When a S dopant on a C site (S_C) in 4H-silicon carbide in P6_3mc (4H polytype, charge +1, spin 1/2, on the hexagonal site of C, about Cs symmetry, nucleus: Si with 4 C at 1.88 to 1.89 Å, 2.71 Å from the atom with the most spin, mean of 2 alike) is calculated with r2SCAN on HSE06 geometries (remark: rough, as it's sensitive to the k-mesh; the isotropic part lacks core polarization), the isotropic HFCC of ²⁹Si is -17.6 MHz and the axial component b of the ²⁹Si hyperfine tensor (A∥ = a + 2b) is -1.38 MHz.
When the Au–S complex (Au_Si–S_Si) in diamond cubic silicon in Fd-3m (charge 0, spin 1/2, about Cs symmetry, nucleus: Si with 4 Si at 2.36 to 2.37 Å, 3.8 Å from the atom with the most spin, mean of 2 alike) is calculated with PBEsol on HSE06 geometries (remark: the isotropic part lacks core polarization), the isotropic HFCC of ²⁹Si is -19.7 MHz and the axial component b of the ²⁹Si hyperfine tensor (A∥ = a + 2b) is -3.32 MHz.